First-principles data

Q: What does HISS give for tetragonal CuNiO$_{2}$ (I4$_{1}$22, #98) ((100)-plane biaxial strain: +3%, cell clamped out of plane)?
A: The calculated band gap is 0.00 eV.
Measurements on CuNiO2 (phase not stated) find a band gap of 2.4 eV (sol-gel film on p-Si).

Q: What does HSE06 give for hexagonal Sc$_{2}$PBi (P6$_{3}$/mmc, #194)?
A: The calculated band gap is 0.00 eV.

Task: estimate the LDA result for beta-GaS (P6$_{3}$/mmc, #194) (uniaxially strained by -1.5% along [11-20]).
Answer: calculated band gap 1.61 eV
As measured, unstrained GaS (P63/mmc) has a band gap of 2.5 eV.

Q: What does rev-vdW-DF2 give for trigonal Ge$_{2}$Bi$_{2}$S$_{5}$ (P3m1, #156) (ordered P3m1 structure with 43% unlike-atom pairs)?
A: The calculated band gap is 0.20 eV.

Q: What does r2SCAN give for orthorhombic ZrS$_{3}$ (Cmcm, #63) (uniaxially strained by +0.5% along [001])?
A: The calculated band gap is 1.37 eV.
In experiments on unstrained ZrS3 (monoclinic, P21/m), the optical gap is 2.17 eV (single crystal, optical transmission).

Task: estimate the vdW-DF-cx result for tetragonal YRh$_{4}$Si$_{6}$ (I-42m, #121).
Answer: calculated band gap 0.00 eV

Q: What does evGW0@r²SCAN give for Cs2TiI3Cl3 (Fmm2, no. 42)?
A: The calculated band gap is 3.70 eV.

Q: What does PBEsol give for rhombohedral Ta$_{2}$Nb$_{2}$SiC$_{2}$ (R3m, #160) (ordered R3m structure with 21% unlike-atom pairs)?
A: The calculated band gap is 0.00 eV.

Q: What does TPSSh give for trigonal La$_{2}$GeBr$_{2}$ (P-3m1, #164)?
A: The calculated band gap is 0.75 eV.

Q: What does vdW-DF2 give for PdAu2CuIn2 (P3m1)?
A: The calculated band gap is 0.00 eV.

Task: estimate the PBEsol+DMFT result for trigonal TiMo$_{3}$S$_{2}$Se$_{4}$Te$_{2}$ (P3m1, #156).
Answer: calculated band gap 0.00 eV

Task: estimate the HSE06 result for tetragonal BaTiO3 (P4mm).
Answer: calculated band gap 3.32 eV
As measured, it has a band gap of 3.2 eV (tetragonal, approximate).

Q: What does HSE06 give for tetragonal Hg$_{7}$Cu (I4/mmm, #139)?
A: The calculated band gap is 0.00 eV.

Q: What does HSE06 give for tetragonal HfFePd$_{6}$ (P4/mmm, #123) (-0.8% isotropic strain within the (001) plane)?
A: The calculated band gap is 0.00 eV.

Q: What does HSE06 give for Mg3Zn3S5Se (P1)?
A: The calculated band gap is 3.71 eV.

Task: estimate the evGW0@r²SCAN result for trigonal Li$_{3}$YAs$_{2}$ (P-3m1, #164).
Answer: calculated band gap 0.90 eV